formula & symmetry & method & remark & energy of mixing from Ge3Si3N8 and Zr3Si3N8 in the Pm structure [meV/atom] \\
\hline
ordered ZrGe$_{0.5}$Si$_{1.5}$N$_4$ & No. 6 & LDA & doubtful: it includes the strain energy of another functional's geometry & -6.795 \\